Calculated properties

DFT (PBEsol) run on MnBaP₂Se₈ [P3̄, trigonal], (101̄0) slab, t_film = 5.3 Å finished: work function = 5.20 eV
hybrid DFT (HSE06) run on SnCu₂Te₃ [Imm2, orthorhombic], (010) slab, t_film = 19.3 Å (remark: doubtful) finished: calculated smallest direct gap = 0.447 eV
DD-r2SCANH run on Mg2MnO3 [Immm] finished: calculated widest gap near the Fermi level = 4.899 eV, calculated gap between filled and empty levels = 4.899 eV, largest spin moment on one atom = 4.402 μB
PET-MAD-S 1.6 (machine-learned potential) run on Al₄GaPSb₄ [Imm2, orthorhombic] finished: elastic Debye temperature = 295.9 K
hybrid DFT (HSE06) run on HfRuPtSi2 [I-4m2], (100) surface, 7.9 Å film finished: calculated band gap = 0.00 eV
HISS run on Nb₂HfB₄ [Immm, orthorhombic], Hf_Nb⁰, 35-atom supercell finished: density of states within about 0.4 eV of the Fermi level = 0.132 states/eV per atom
DFT (r2SCAN) run on Al₄YMg [Immm, orthorhombic], (100) slab, t_film = 4.5 Å finished: calculated band gap = 0.00 eV
DFT (PBEsol) run on K2Po [Fm-3m] (remark: without LO-TO splitting) finished: highest zone-center phonon frequency = 105 cm-1